First-principles data

Task: estimate the PBEsol result for an ordered alloy formed by replacing 1 out of every 16 Mo atoms with Zn in Mo (molybdenum) [Im-3m] (neutral Mo15Zn supercell, space group Pm-3m, uniaxial tension along [100], transverse stresses relaxed).
Answer: true tensile stress at 13.8% strain 23.9 GPa and true tensile stress at 15% strain 23.0 GPa

Task: estimate the PBEsol result for an ordered alloy with Sn on 1 of 16 Ge sites in Ge [Fd-3m] (neutral Ge15Sn cell of symmetry R3m, in tension along [111], other stresses relaxed).
Answer: true tensile stress at 1% strain 1.23 GPa, true tensile stress at 2.5% strain 2.97 GPa, true tensile stress at 5% strain 5.82 GPa, true tensile stress at 7.5% strain 8.13 GPa, true tensile stress at 10% strain 10.1 GPa and true tensile stress at 12.5% strain 11.4 GPa

Q: What does PBEsol give for TiAl [P4/mmm] (L10 structure, in uniaxial strain normal to (110), lateral lattice held)?
A: The true tensile stress at 1.2% strain is 2.35 GPa, the true tensile stress at 3% strain is 5.54 GPa, the true tensile stress at 6% strain is 9.93 GPa and the true tensile stress at 9% strain is 13.3 GPa.

Q: What does PBEsol give for InP (indium monophosphide) [P63mc] (WZ, [0001] tension, other σij = 0)?
A: The true tensile stress at 1% strain is 1.13 GPa, the true tensile stress at 2.5% strain is 2.79 GPa, the true tensile stress at 5% strain is 5.44 GPa, the true tensile stress at 7.5% strain is 7.81 GPa, the true tensile stress at 10% strain is 9.86 GPa and the true tensile stress at 12.5% strain is 11.4 GPa.

Q: What does RPBE give for Ge3N4 (trigermanium tetranitride) [P63/m] (β-Si3N4-type phase, tensile loading in the [10-10] direction, all other stresses zero)?
A: The true tensile stress at 23.1% strain is 27.2 GPa.

Task: estimate the r2SCAN result for ZrO2 [Pca21] (polar orthorhombic structure, axes b < c < a, in tension along [001], other stresses relaxed).
Answer: true tensile stress at 8.8% strain 20.8 GPa and true tensile stress at 10% strain 16.2 GPa